Calculated properties

r²SCAN predicts that the (001) TiNbSi4 surface in C2/m (21.5 Å film) has an electron work function of 4.43 eV.